Calculated properties

At the GGA-PBEsol level, Ge2Sc2Se2Te3 [Cm] shows an average of the 6 shortest interatomic distances from the Sc site of 2.839 Å.